First-principles data

Compound	Symmetry	Case	Method	Remark	Result	measured
orthorhombic Co4 Cu3 Fe1	No. 47	+3% biaxial strain in the (100) plane	DFT (LDA)	-	calculated band gap 0.00 eV	-
triclinic Ag1 C2 Cu1 N2 O2	No. 2	P-1 order with 0% unlike pairs	MACE-MPA-0 (machine-learned potential)	doubtful: it includes the strain energy of another functional's geometry	energy relative to the C2/m order 71.93 meV/atom	-
C8H6N2O2Te4	P-1	at 2 GPa	DFT (LDA)	-	density of states within about 0.4 eV of the Fermi level 0.072 states/eV per atom	-
tetragonal Br2 Cr1 F1 Ga1	No. 123	spins alternating (110) planes	DFT-PBEsol	-	density 4.647 g/cm³; mean distance to the nearest neighbour 2.482 Å	-
Sn5Pb2Si3	Imm2	+1% biaxial strain in the (001) plane	DFT-r2SCAN	-	volume 31.5 Å³/atom	-
tetragonal Al1 Co2 Mn1	No. 123	-	mBEEF	-	net magnetic moment 1.05 μB/atom	Al1 Co2 Mn1 (Fm-3m): saturation moment per atom 1 μB
monoclinic As1 S4 Sc4	No. 12	-	DFT (LDA)	-	formation energy -2.10 eV/atom	-
wurtzite InSb	-	+3.38% shear strain between [11-20] and [0001]	DFT-PBEsol	-	energy relative to the unstrained cell 1.949 meV/atom; shear stress 0.538 GPa	-